DFT results

Ba3Mg2As4 (C2/m) (at 4.5 GPa) was studied in SOGGA (remark: without LO-TO splitting), where its highest optical phonon frequency at Γ equals 299 cm-1.
Cd1 Hg3 Te4 (#115) (constrained to the MgHg₃Te₄ lattice) was studied in PBEsol+D3(BJ) (remark: without LO-TO splitting), where its highest optical phonon frequency at Γ equals 159 cm-1.
Hf2 Mn6 Ta3 Zr1 (#65) was studied in r²SCAN (remark: without LO-TO splitting), where its highest optical phonon frequency at Γ equals 280 cm-1.
Ag2 Au1 Pd5 (#10) was studied in EAM (force field) (remark: without LO-TO splitting), where its highest optical phonon frequency at Γ equals 204 cm-1.